| Crystal | Symmetry | Case | Method | Remark | Result |
|---|---|---|---|---|---|
| trigonal AlIr2Si2 | P-3m1 | substitutional Cu on the Ir site, 16.7% Cu | PBE | - | average DOS within approximately ±0.4 eV of the Fermi level 0.148 states/eV per atom |
| orthorhombic NiCoFe2B2 | Fmm2 | neutral Co monovacancy, 36-atom cell | PBEsol | - | average DOS within approximately ±0.4 eV of the Fermi level 0.906 states/eV per atom; degree of spin polarisation around E_F -23.22 %; total spin moment m_s of the cell 24.98 μB; largest atomic spin magnetic moment 1.754 μB |
| Ta3NbSi4C8 | I-4m2 | neutral Ta vacancy (site 2 of 2), 32-atom cell | WC | - | average DOS within approximately ±0.4 eV of the Fermi level 0.348 states/eV per atom |
| orthorhombic NiPdGeSi | Pmm2 | substitutional Cu on the Ni site, 25% Cu | PW91 | - | average DOS within approximately ±0.4 eV of the Fermi level 0.351 states/eV per atom |
| orthorhombic AlIn3N2P2 | Cmm2 | - | LAK | doubtful | average DOS within approximately ±0.4 eV of the Fermi level 0.035 states/eV per atom |
| tetragonal Cu2SrGe2 | I4/mmm | - | LDA | - | average DOS within approximately ±0.4 eV of the Fermi level 0.328 states/eV per atom |
| trigonal NiCo2Si6 | P-3m1 | substitutional In on the Si site (next to 1 Co and 3 Ni), 16.7% In | r²SCAN | - | average DOS within approximately ±0.4 eV of the Fermi level 0.321 states/eV per atom |
| CsCl-type ZnLa | - | - | vdW-DF2 | - | average DOS within approximately ±0.4 eV of the Fermi level 0.947 states/eV per atom |
| InGa2As2Sb | P3m1 | Bi substituting for Sb, 1 in 4 | PBE | - | average DOS within approximately ±0.4 eV of the Fermi level 0.038 states/eV per atom |
| trigonal Sn2CuCo | P-3m1 | substitutional Zn on the Co site, 11.1% Zn | PBEsol | - | average DOS within approximately ±0.4 eV of the Fermi level 0.618 states/eV per atom |
| TaSe2 | P63/mmc | Bi substituting for Se, 1 in 16 | LDA | - | average DOS within approximately ±0.4 eV of the Fermi level 0.638 states/eV per atom |
| In3GaSe3S3 | P1 | - | rVV10 | doubtful | average DOS within approximately ±0.4 eV of the Fermi level 0.034 states/eV per atom |
| NbMoB4 | Pmmm | - | PBEsol | - | average DOS within approximately ±0.4 eV of the Fermi level 0.408 states/eV per atom |
| AlB2-type yttrium diboride | P6/mmm | - | PW91 | - | average DOS within approximately ±0.4 eV of the Fermi level 0.328 states/eV per atom |
| TiPtSe4 | P-3m1 | neutral Se vacancy (next to 3 Ti), 24-atom cell | GFN1-xTB (tight binding) | doubtful: it relaxed to a cell whose proportions differ from the given one's by over 8% | average DOS within approximately ±0.4 eV of the Fermi level 1.008 states/eV per atom |
| trigonal Ga3PAsSb | P3m1 | - | PBE | - | average DOS within approximately ±0.4 eV of the Fermi level 0.041 states/eV per atom |